Computed values

Formula & Space group & Theory & K0 [GPa] \\
\hline
AlRuNbMg & F-43m & PET-MAD-S 1.6 (machine-learned potential) & 156 \\
Ta2ZnO6 & P4_2/mnm & MACE-MPA-0+D3(BJ) (machine-learned potential) & 190 \\
Cu2Pd5NiPt4 & I4/mmm & DFT-PBEsol & 225 \\
MgHfO3 & R-3 & SevenNet-0 (machine-learned potential) & 146 \\